Simulation summary

Calculations on tetragonal EuRh2As2 (I4/mmm) with PW91 yield a net magnetic moment of 1.42 μB/atom. Calculations on tetragonal Co3Cu (I4/mmm) ((110)-plane biaxial strain: -1.6%) with PBEsol yield a net magnetic moment of 1.24 μB/atom.